DFT results

[HSE] ZrAlGe in P-62m: computed band gap = 0.0 eV
[vdW-DF2] AuF2 (gold difluoride) in No. 64, +1% uniaxial strain along [001]: computed band gap = 0.0 eV
[optB88-vdW] W2CrSe4Te2 in No. 156 (remark: not the ground state; doubtful): computed band gap = 0.6 eV
[HSE12s] KGaSi in No. 194: computed band gap = 0.6 eV
[GW (G₀W₀@PBE)] BeZn2CdSe4 in No. 111, on the lattice of BeZn2CdS4: computed band gap = 3.1 eV
[HSE] Hf2Au3Li in No. 99: computed band gap = 0.0 eV
[GGA-PBEsol] sphalerite zinc telluride, +2.4% uniaxial strain along [001]: computed band gap = 1.2 eV [expt.: unstrained ZnTe (zincblende, F-43m): band gap = 2.3 eV]
[DD-r2SCANH] Na3Hg2In3Te8 in No. 81: computed band gap = 1.5 eV